{"formula": "CrCd₄In₇Sn₄As₁₆", "sg": "I-4", "xc": "r2SCANh", "largest atomic magnetic moment [μB]": 3.25, "magnetisation μ0M [T]": 0.04}
{"formula": "LuZr₅Ge₄", "sg": "Amm2", "xc": "r2SCAN meta-GGA", "magnetic moment [Bohr magnetons per atom]": 0.12}
{"formula": "Ba3Er2O5Te", "sg": "P4/mmm", "xc": "HSE06 hybrid DFT", "remark": "4f levels left out", "theoretical band gap Eg [eV]": 3.07}
{"formula": "Hf₂VFeAl₂", "sg": "Amm2", "case": "(110)-oriented surface", "xc": "r2SCAN meta-GGA", "surface energy [J/m2]": 2.07}
{"formula": "GeSi7", "sg": "I-43m", "xc": "r2SCAN+rVV10", "D_calc [g/cm³]": 2.75, "E_compound − E_competing phases [meV per atom]": 3, "cohesive energy per atom [eV per atom]": 4.72}
{"formula": "Cd₂Sn₂SbAs₃", "sg": "C2", "case": "F interstitial", "xc": "the study of a defect (r2SCAN+rVV10, against HSE06's band edges)", "defect formation energy at mid-gap under the most favorable growth conditions [eV]": 1.05, "formation energy of the interstitial with the Fermi level at midgap, referenced to the pure element [eV]": -2.64}
{"formula": "LaAl₁₂", "sg": "I4/mmm", "xc": "r2SCAN meta-GGA", "cell volume per atom [Å^3/atom]": 17.7}
{"formula": "alpha-quartz-type gallium orthoarsenate", "sg": "P3₁21", "xc": "r2SCAN meta-GGA", "formation energy per atom [eV per atom]": -1.65, "experiment": "formation enthalpy = -240.6 kcal/mol, or -1.739 eV/atom (298 K)"}
{"formula": "Nb₈Zn", "sg": "I4/mmm", "xc": "r2SCAN meta-GGA", "D_calc [g/cm³]": 8.46, "E_compound − E_competing phases [meV per atom]": 38, "cohesive energy per atom [eV per atom]": 5.88, "electronic DOS g(EF) [per eV per atom]": 0.95}
{"formula": "Ag8In3", "sg": "C2/m", "case": "(113) surface", "xc": "r2SCAN meta-GGA", "electron work function [eV]": 4.42}
{"formula": "LiYbSb", "sg": "Pnma", "xc": "r2SCAN+rVV10", "magnetic moment [Bohr magnetons per atom]": 0.00}
{"formula": "Zn₂WO₄", "sg": "C2/c", "case": "(010)-oriented surface", "xc": "r2SCAN meta-GGA", "surface energy [J/m2]": 0.29}
{"formula": "titanium(II) sulfide", "sg": "P-6m2", "case": "(10-11)-oriented surface", "xc": "r2SCAN meta-GGA", "surface energy [J/m2]": 1.58}
{"formula": "Ba₂YO₄", "sg": "I4/mmm", "xc": "r2SCAN meta-GGA", "D_calc [g/cm³]": 5.51, "E_compound − E_competing phases [meV per atom]": 115, "cohesive energy per atom [eV per atom]": 5.69, "electronic DOS g(EF) [per eV per atom]": 0.57}
{"formula": "Sr₇CrSn₈F₄₈", "sg": "I4/mmm", "xc": "r2SCAN0", "remark": "the magnetic order is undecided", "largest atomic magnetic moment [μB]": 3.27, "magnetisation μ0M [T]": 0.04}
{"formula": "Ca₇PbZn₂₄O₃₂", "sg": "P1", "case": "(1-10)-oriented surface", "xc": "r2SCAN meta-GGA", "surface energy [J/m2]": 0.64}
{"formula": "La2Pd5Ga3", "sg": "P-4m2", "xc": "r2SCAN meta-GGA", "magnetic moment [Bohr magnetons per atom]": 0.00}
{"formula": "Sc₇PI₁₂", "sg": "R-3", "xc": "r2SCAN+rVV10", "cell volume per atom [Å^3/atom]": 31.6}
{"formula": "HfTi2Mn", "sg": "F-43m", "xc": "r2SCAN meta-GGA", "shear modulus [GPa]": 52, "Young's modulus [GPa]": 131}
{"formula": "ThCr2Si2C", "sg": "P4/mmm", "case": "(102) surface", "xc": "r2SCAN meta-GGA", "electron work function [eV]": 3.80}
{"formula": "Ce₄Ni₃Ga", "sg": "Pmm2", "case": "(001)-oriented surface, slab: large", "xc": "r2SCAN meta-GGA", "ΔE_O* (r2SCAN) [eV]": -2.36}
{"formula": "CuAuTe₄", "sg": "P2/c", "case": "(11-1)-oriented surface", "xc": "r2SCAN+rVV10", "surface energy [J/m2]": 0.50}
{"formula": "CsCl-type HfPd", "xc": "DFT-LDA", "magnetic moment [Bohr magnetons per atom]": 0.00}
{"formula": "Cs₃Pt₂Hg₇", "sg": "I4/mmm", "xc": "r2SCAN+rVV10", "bulk modulus [GPa]": 30}
{"formula": "Mg₇Hg₈GeSi₁₆As₃₂", "sg": "I-4", "xc": "r2SCANh", "cell volume per atom [Å^3/atom]": 23.6}
{"formula": "KSi₂N₃", "sg": "Cmc2₁", "xc": "an optimally tuned hybrid (PBE-based)", "theoretical direct–fundamental bandgap difference (optimally tuned hybrid functional) [eV]": 0.43, "tuned SR EXX fraction [%]": 27.5, "spread of the WF selected for tuning [Å²]": 1.53}
{"formula": "Sc₂AlSe", "sg": "Cmcm", "case": "neutral missing Al atom", "xc": "r2SCAN meta-GGA", "total magnetic moment difference (cell with one vacancy minus perfect cell) [μB]": 0.00}
{"formula": "carbonyl diazide", "sg": "Pnma", "xc": "r2SCAN+rVV10", "D_calc [g/cm³]": 1.82, "E_compound − E_competing phases [meV per atom]": 607, "cohesive energy per atom [eV per atom]": 4.60}
{"formula": "Ca2Au2Bi", "sg": "P4/mbm", "xc": "r2SCAN+rVV10", "bulk modulus [GPa]": 59}
{"formula": "MgCdSe2", "sg": "P-4m2", "case": "temperature: 300, carriers: electrons, doping: 19", "xc": "strained cells' stresses (r2SCAN+rVV10)", "longitudinal elastic modulus (AMSET input) [GPa]": 73}
{"formula": "FeGa₇Al₂₄N₃₂", "sg": "Cm", "xc": "r2SCAN meta-GGA", "remark": "the magnetic order is undecided", "magnetic moment [Bohr magnetons per atom]": 0.08}
{"formula": "Au₂InGaO₄", "sg": "P-3m1", "xc": "r2SCAN meta-GGA", "cell volume per atom [Å^3/atom]": 13.3}